First-principles data

crystal  symmetry  method  onset of direct absorption at 1 per μm [eV]  calculated onset above band gap [eV]  onset of direct absorption at 10 per μm [eV]  direct absorption at 589 nm [per μm]  efficiency of an ideal solar cell 0.5 μm thick by direct absorption [%]
CoO₅SrTe  C2/c  r2SCAN+U shifted to the HSE06 gap  3.56  0.80  4.33  0.00  1.6